Simulation summary

| formula | space group | case | theory | remark | result |
|---|---|---|---|---|---|
| o-HfO2(100) on a-SiO2 | - | model's only O atom bonded to two Hf and two Si in the amorphous SiO2 in a stack | PBEsol on HSE06 geometries | atoms' shifts narrowly missed their lab check; one small model of the interface; includes this model's interface dipole | initial-state O 1s binding-energy shift (relative to the mean line inside the orthorhombic HfO2) 1.44 eV |
| free-standing (001) slab of polar orthorhombic (Pca21) Hf0.5Zr0.5O2 with 6 cation layers | - | polar axis c, Hf and Zr in alternate planes, 1×2 cell, with 2 × (OH⁻ added on the positive face and H⁺ added on the negative face), doped with 2 Y for Hf and 1 O vacancy per 53 Å² cell, dopants in the outermost cation layer at the polarization's negative face | r²SCAN on r²SCAN+rVV10 geometries | not checked against measurements; sensitive to the arrangement of H | doping-induced change in the vacuum level difference (positive polar surface minus negative polar surface) -0.77 eV |
| Y2Rh3Ge | #166 | - | PBEsol + Boltzmann transport | the same calculation in r2SCAN missed its lab check | a-axis phonon-limited resistivity at 673 K 89.4 μΩ-cm; c-axis phonon-limited resistivity at 673 K 35.3 μΩ-cm; orientationally averaged phonon-limited resistivity at 673 K 59.1 μΩ-cm |
| the aqueous cleavage of the Si-Si bond of Si(SiH3)2(OH)-SiH3 (a cluster model of silicon) by NH2O⁻ | - | 3 further explicit waters, etchant at 1 mol/L, associative path | ωB97M-V/SMD//B3LYP-D4 | this method missed its lab check | product-complex free energy at 25 °C, referenced to the free reactants -100.1 kJ/mol |
| the Al adatom on Al/Nb-terminated D022 Al3Nb(112) | - | ideal cut | r2SCAN | not checked against measurements; uses lower magnetic states in which it wasn't relaxed | effective formation energy with chemical potentials set by the stoichiometric bulk crystal at 300 °C 0.82 eV |
| *CFO → *CO + *F over Mo(110) | - | - | rev-vdW-DF2 | this method missed its lab check | E_TS − E_IS, with the adsorbed reactant as initial state 0.18 eV |
| the gas-phase ion-pair formation e⁻ + MoO2Cl2(AsH3) → MoO2Cl2⁻ + AsH3⁺ + e⁻ | - | - | ωB97M-V//ωB97X-D3(BJ) | not checked against measurements | thermochemical threshold at 0 K 6.96 eV |
| surface decomposition of C2H6* to C2H5* + H* on the Al termination of θ-CuAl2(001) | - | - | harmonic transition-state theory on RPBE//rev-vdW-DF2 | - | log10(k_f/s⁻¹) at 200 °C -4.2; log10(k_f/s⁻¹) at 300 °C -1.5; log10(k_f/s⁻¹) at 400 °C 0.4; log10 of the backward rate constant in site⁻¹ s⁻¹ at 300 °C and unit coverages 2.6; reactive sticking coefficient at 300 °C (log10) -16.0 |
| wurtzite GaN with Y on 8.33% of the cation sites | - | (0001) film at -3% biaxial strain, one quasi-random Ga44Y4N48 cell, single domain | r²SCAN+rVV10 | this method missed its lab check | d33,f (clamped film, out-of-plane) 1.52 pm/V |
| amorphous InGaZnO4 with 6.9×10¹⁴ OH/cm² | - | full inhibitor layer of aniline (bound by aniline + OH* → C6H6N* + H2O), 1.16 nm² cell, 4.3 molecules per nm² | HSE06-D3(BJ)//r²SCAN+rVV10 | r2SCAN+rVV10 missed its lab check on layers' densities and losses; one patch of a glass that a learned potential made; sensitive to the site; the slab has a lower form | average reaction energy per molecule -0.19 eV; reaction energy of re-inserting the least stable molecule into the layer 0.03 eV |
| zinc blende AlN with Ca on 25% of the cation sites and Ta on 12.5% of the cation sites | - | stress-free, one quasi-random Al30Ca12Ta6N48 cell | r²SCAN+rVV10 | - | average Bader charge of Al 2.48 e; average Bader charge of Ta 2.45 e; average Bader charge of Ca 1.44 e; average Bader charge of N -2.21 e |
| zinc-blende Si0.5Ge0.5 | - | v_Ge-v_Si associate, an ordered alloy, charge -1, spin 1/2, about C1 symmetry | HSE06 | the ground state is unsure; sensitive to the k-mesh | spin population summed over all Ge atoms 0.69 electrons; spin population summed over all Si atoms 0.31 electrons |
| SiOCH, modeled as methylated amorphous SiO2 with 2.8 Si-CH3 and 1.4 OH per nm² | - | reaction O-H* + Hf(MeCp)2Me2 → O-Hf(MeCp)2Me* + CH4 (Hf(MeCp)2Me2 = dimethylbis(methylcyclopentadienyl)hafnium), 1.45 nm² cell | optB88-vdW//r²SCAN+rVV10 | not checked against measurements; one patch of a glass that a learned potential made; the slab may have a lower form | ΔE_rxn (separated reactants → adsorbed products) -3.06 eV; overall reaction energy, separated reactants to separated products -2.84 eV; desorption energy of the gaseous by-product 0.21 eV |
| Ga2O3 (amorphous) | - | Ga atom (bonded to 4 O; 3.59 Å from the defect) at an O vacancy holding two H (charge +2; as one H on metal and a hydroxyl; the missing O was bonded to 4 Ga; nearest metals Ga at 1.8 Å, Ga at 2.1 Å, Ga at 2.2 Å, Ga at 2.4 Å and Ga at 3.3 Å) | HSE06 on r²SCAN geometries | such values missed their lab check; a learned potential made the glass | nuclear quadrupole coupling constant C_Q of ⁷¹Ga -18.4 MHz |
| amorphous Al2O3 with 7.2×10¹⁴ OH/cm² | - | reaction [C2H3O2]* + Mo(PhEt)2 → [C2H3O2]Mo(PhEt)* + PhEt (Mo(PhEt)2 = bis(ethylbenzene)molybdenum) at a full inhibitor layer of acetic acid (bound by AcOH + OH* → C2H3O2* + H2O; 5.4 per nm²), less one molecule per cell,, 1.11 nm² cell | r²SCAN+rVV10 | not checked against measurements; one patch of a glass that a learned potential made; the reference layer relaxed to a lower form; the slab has a lower form | overall reaction energy, separated reactants to separated products 1.15 eV |
| N_O defect at the (11-20) 180° domain wall in R3c LiNbO3 | - | the Y wall, charge -1, defect at (0.875, 0.25, 0.625) of the non-polar parent's rhombohedral cell, one defect per 82 Å² of wall | LDA on r²SCAN+rVV10 geometries | not checked against measurements; uncorrected for its images' field, which can attract the wall | migration barrier for the domain-wall step through the defect, easier direction 0.169 eV; migration barrier for the domain-wall step through the defect, harder direction 0.174 eV; overall energy barrier for the domain wall to pass the defect, easier direction 0.216 eV; overall migration barrier of the domain wall past the defect in the harder direction 0.220 eV |